Simulation summary

## MnNiRhSn (space group I-4m2)
r2SCAN meta-GGA results
n(Mn 3d) per atom summed over filled states: 5.6
DOS-weighted average of E − EF over occupied Mn 3d states: -3.09 eV
n(Ni 3d) per atom summed over filled states: 8.9
DOS-weighted average of E − EF over occupied Ni 3d states: -2.19 eV
n(Rh 4d) per atom summed over filled states: 8.5
DOS-weighted average of E − EF over occupied Rh 4d states: -2.92 eV

## InGaVF6 (space group P312)
r2SCAN+U results
n(In 5s) per atom summed over filled states: 1.9
occupied In 5s band centre relative to the VBM: -2.71 eV
n(In 5p) per atom summed over filled states: 0.3
occupied In 5p band centre relative to the VBM: -6.33 eV
n(Ga 4s) per atom summed over filled states: 0.4
occupied Ga 4s band centre relative to the VBM: -9.38 eV

## Rb2NaMnBr6 (space group Fm-3m)
r2SCAN+U+rVV10 results
n(Rb 4p) per atom summed over filled states: 6.0
DOS-weighted average of E − EF over occupied Rb 4p states: -9.82 eV
n(Mn 3d) per atom summed over filled states: 5.2
DOS-weighted average of E − EF over occupied Mn 3d states: -3.97 eV
n(Br 4p) per atom summed over filled states: 5.6
DOS-weighted average of E − EF over occupied Br 4p states: -1.82 eV

## RhAg2Ga8 (space group C2/m)
r2SCAN meta-GGA results
n(Rh 4d) per atom summed over filled states: 8.4
DOS-weighted average of E − EF over occupied Rh 4d states: -3.27 eV
n(Ag 4d) per atom summed over filled states: 9.7
DOS-weighted average of E − EF over occupied Ag 4d states: -5.55 eV
n(Ga 4s) per atom summed over filled states: 1.1
DOS-weighted average of E − EF over occupied Ga 4s states: -6.40 eV

## C6H8N2 (space group P21/c)
r2SCAN+rVV10 results
n(C 2p) per atom summed over filled states: 2.9
occupied C 2p band centre relative to the VBM: -5.07 eV
n(H 1s) per atom summed over filled states: 0.7
occupied H 1s band centre relative to the VBM: -5.46 eV
n(N 2p) per atom summed over filled states: 3.6
occupied N 2p band centre relative to the VBM: -3.79 eV

## ordered Sn0.75Ge0.25S (space group Pm)
r2SCAN+rVV10 results
n(S 3p) per atom summed over filled states: 4.6
occupied S 3p band centre relative to the VBM: -3.42 eV

## Rb2Ag2CaBr6 (space group C2/m)
r2SCAN+rVV10 results
n(Rb 4p) per atom summed over filled states: 6.0
occupied Rb 4p band centre relative to the VBM: -9.83 eV
n(Ag 4d) per atom summed over filled states: 9.9
occupied Ag 4d band centre relative to the VBM: -2.39 eV
n(Br 4p) per atom summed over filled states: 5.7
occupied Br 4p band centre relative to the VBM: -1.82 eV

## Cs3Rb2KI6 (space group C2/m)
r2SCAN+rVV10 results
n(I 5p) per atom summed over filled states: 5.8
occupied I 5p band centre relative to the VBM: -0.41 eV

## La3Ta2As2N4 (space group I4/mmm)
r2SCAN meta-GGA results
n(As 4s) per atom summed over filled states: 1.5
DOS-weighted average of E − EF over occupied As 4s states: -10.60 eV
n(As 4p) per atom summed over filled states: 3.6
DOS-weighted average of E − EF over occupied As 4p states: -2.47 eV
n(N 2p) per atom summed over filled states: 4.1
DOS-weighted average of E − EF over occupied N 2p states: -3.77 eV

## Cu2ZnSnSe4 (space group I-42m)
r2SCAN meta-GGA results
n(Sn 5p) per atom summed over filled states: 2.0
n(Se 4p) per atom summed over filled states: 4.8
DOS-weighted average of E − EF over occupied Se 4p states: -3.80 eV

## Ba3Au3Sn (space group C2/m)
r2SCAN meta-GGA results
n(Ba 5p) per atom summed over filled states: 6.0
DOS-weighted average of E − EF over occupied Ba 5p states: -14.22 eV
n(Au 5d) per atom summed over filled states: 9.8
DOS-weighted average of E − EF over occupied Au 5d states: -4.55 eV
n(Sn 5s) per atom summed over filled states: 1.7
DOS-weighted average of E − EF over occupied Sn 5s states: -7.06 eV

## Cr2Fe3Ge2 (space group R3m)
r2SCAN meta-GGA results
n(Ge 4p) per atom summed over filled states: 3.2
DOS-weighted average of E − EF over occupied Ge 4p states: -4.14 eV

## C15H17NO2S (space group P-1)
r2SCAN+rVV10 results
n(N 2p) per atom summed over filled states: 3.9
occupied N 2p band centre relative to the VBM: -5.27 eV
n(S 3p) per atom summed over filled states: 1.5
occupied S 3p band centre relative to the VBM: -7.53 eV

## V8Pt (space group I4/mmm)
r2SCAN meta-GGA results
n(V 3d) per atom summed over filled states: 4.0
DOS-weighted average of E − EF over occupied V 3d states: -1.45 eV
n(Pt 5d) per atom summed over filled states: 8.8
DOS-weighted average of E − EF over occupied Pt 5d states: -4.69 eV

## C2H6NiO6 (space group P21/c)
r2SCAN+U+rVV10 results
n(Ni 3d) per atom summed over filled states: 8.2
occupied Ni 3d band centre relative to the VBM: -1.94 eV
n(H 1s) per atom summed over filled states: 0.5
occupied H 1s band centre relative to the VBM: -6.36 eV
n(C 2p) per atom summed over filled states: 2.0
occupied C 2p band centre relative to the VBM: -6.10 eV

## CaNiFeO(PO4)2 (space group Pnma)
r2SCAN+U results
n(Ni 3d) per atom summed over filled states: 8.1
occupied Ni 3d band centre relative to the VBM: -2.32 eV
n(Fe 3d) per atom summed over filled states: 5.6
occupied Fe 3d band centre relative to the VBM: -5.50 eV
n(P 3p) per atom summed over filled states: 1.0
occupied P 3p band centre relative to the VBM: -5.19 eV

## Y5ZnGa2 (space group I4/mcm)
r2SCAN meta-GGA results
n(Ga 4p) per atom summed over filled states: 2.6
DOS-weighted average of E − EF over occupied Ga 4p states: -1.80 eV

## Bi4SeS2 (space group R-3m)
r2SCAN+rVV10 results
n(Bi 6s) per atom summed over filled states: 1.9
DOS-weighted average of E − EF over occupied Bi 6s states: -10.93 eV
n(Bi 6p) per atom summed over filled states: 2.7
n(Se 4p) per atom summed over filled states: 4.6
DOS-weighted average of E − EF over occupied Se 4p states: -3.58 eV
n(S 3p) per atom summed over filled states: 4.6

## Ni9S8 (space group C222)
r2SCAN meta-GGA results
n(Ni 3d) per atom summed over filled states: 8.7
DOS-weighted average of E − EF over occupied Ni 3d states: -2.37 eV
n(S 3p) per atom summed over filled states: 4.6
DOS-weighted average of E − EF over occupied S 3p states: -5.23 eV

## Sr3Cu4Ga4 (space group I-43m)
r2SCAN meta-GGA results
n(Cu 3d) per atom summed over filled states: 9.7
DOS-weighted average of E − EF over occupied Cu 3d states: -3.23 eV
n(Ga 4s) per atom summed over filled states: 1.5
DOS-weighted average of E − EF over occupied Ga 4s states: -6.20 eV
n(Ga 4p) per atom summed over filled states: 2.8
DOS-weighted average of E − EF over occupied Ga 4p states: -1.96 eV

## CaCuAu (space group C2/m)
r2SCAN meta-GGA results
n(Cu 3d) per atom summed over filled states: 9.9
DOS-weighted average of E − EF over occupied Cu 3d states: -2.69 eV
n(Au 5d) per atom summed over filled states: 9.8
DOS-weighted average of E − EF over occupied Au 5d states: -4.89 eV

## ordered BaGa2.5Al1.5 (space group P-4m2)
r2SCAN meta-GGA results
n(Ba 5p) per atom summed over filled states: 5.9
DOS-weighted average of E − EF over occupied Ba 5p states: -13.66 eV
n(Ga 4s) per atom summed over filled states: 1.1
DOS-weighted average of E − EF over occupied Ga 4s states: -6.35 eV
n(Ga 4p) per atom summed over filled states: 2.3
DOS-weighted average of E − EF over occupied Ga 4p states: -3.13 eV

## W3Ru3Pt2 (space group Pmmm)
r2SCAN meta-GGA results
n(W 5d) per atom summed over filled states: 4.8
DOS-weighted average of E − EF over occupied W 5d states: -3.30 eV
n(Ru 4d) per atom summed over filled states: 7.3
DOS-weighted average of E − EF over occupied Ru 4d states: -3.03 eV
n(Pt 5d) per atom summed over filled states: 8.7
DOS-weighted average of E − EF over occupied Pt 5d states: -4.67 eV

## NiZr2N2 (space group I4/mmm)
r2SCAN meta-GGA results
n(Ni 3d) per atom summed over filled states: 8.7
DOS-weighted average of E − EF over occupied Ni 3d states: -2.32 eV
n(Zr 4d) per atom summed over filled states: 2.5
DOS-weighted average of E − EF over occupied Zr 4d states: -3.89 eV
n(N 2p) per atom summed over filled states: 4.2
DOS-weighted average of E − EF over occupied N 2p states: -5.37 eV